Rb2CuNiCl6 (P-3m1), +2% biaxial strain in the (0001) plane by DFT-HSE06 => magnetization M 0.30 μB per atom
Fe5Hg (Cmmm, #65) by DFT-PBEsol => magnetization M 2.06 μB per atom
CoSnF6 (R-3, #148) by DFT-r2SCAN => magnetization M 0.38 μB per atom
Co13Ir3 (P4/mmm, #123) by DFT-HSE06 => magnetization M 1.87 μB per atom